First-principles data

Formula, Case, Theory, Remark, Energy of the singlet relative to the triplet [kJ/mol]
gaseous Mo(NH2)2Cl2, -, ωB97M-V//ωB97X-D3(BJ), -, 17.9
gaseous Ni((CH3)3CNH)Cp, -, PW6B95-D3(BJ)//ωB97X-D3(BJ), "the singlet is spin-contaminated, so the true gap may be twice this", 36.0
gaseous RhO(hfac)(CO)2, hfac: hexafluoroacetylacetonate, ωB97M-V//ωB97X-D3(BJ), "a species has a lower, rearranged form", 8.4
gaseous Ru(CH3C(O)CHC(CH2)O)(acac)2, acac: acetylacetonate, PW6B95-D3(BJ)//ωB97X-D3(BJ), "the singlet is spin-contaminated, so the true gap may be twice this", 4.7
gaseous RuH(OH)Cl4, -, PBE0-D3(BJ)//ωB97X-V, "the singlet is spin-contaminated, so the true gap may be twice this; a structure keeps a stray imaginary mode; spin-contaminated; a species has a lower, rearranged form", 14.6
gaseous Ni(PH2)Cl, -, PBE0-D3(BJ)//ωB97X-D3(BJ), "the singlet is spin-contaminated, so the true gap may be twice this", 27.8
gaseous Mo(N(CH3)2)I3, -, ωB97M-V//ωB97X-D3(BJ), "the singlet is spin-contaminated, so the true gap may be twice this", 31.2
gaseous Mo(OOH)Br3, -, ωB97M-V//ωB97X-D3(BJ), "the singlet is spin-contaminated, so the true gap may be twice this", 33.6